First-principles data

Formula & Method & Remark & Thermochemical reaction threshold ΔE(0 K) [eV] \\
\hline
gas-phase ion-pair formation e⁻ + Si(tBu)Cl2 → SiCl2⁻ + tBu⁺ + e⁻ & ωB97M-V//ωB97X-D3(BJ) & not checked against measurements & 7.09 \\
the gas-phase dissociative ionization e⁻ + InMe(OH) → InMe + OH⁺ + 2 e⁻ & CCSD(T)//ωB97X-D3(BJ) & not checked against measurements & 15.35 \\
gas-phase ion-pair formation e⁻ + SiMeBr2 → SiBr2⁻ + CH3⁺ + e⁻ & ωB97M-V//ωB97X-D3(BJ) & not checked against measurements & 10.33 \\
gas-phase ion-pair formation e⁻ + SnCl2(NMe2) → SnCl2⁻ + NMe2⁺ + e⁻ & r2SCAN-D4//ωB97X-D3(BJ) & not checked against measurements; a ground state's spin is unsure; the ion is taken intact, though it has a lower isomer & 8.05 \\
reaction AsOF(g) + e⁻ → AsF⁺(g) + O⁻(g) + e⁻ & r2SCAN-D4//ωB97X-D3(BJ) & not checked against measurements & 13.51 \\
gas-phase dissociative electron attachment e⁻ + BMe2(iPr) → BMe2 + iPr⁻ & r2SCAN-D4//ωB97X-D3(BJ) & not checked against measurements & 4.10 \\
gas-phase electron-impact dissociative ionization NHF + e⁻ → H⁺ + NF + 2e⁻ & r2SCAN-D4//ωB97X-D3(BJ) & not checked against measurements & 16.67 \\
O⁻ production by DEA to gas-phase ReOF2 with ReF2 as the neutral fragment & PBE0-D3(BJ)//ωB97X-D3(BJ) & not checked against measurements & 5.19 \\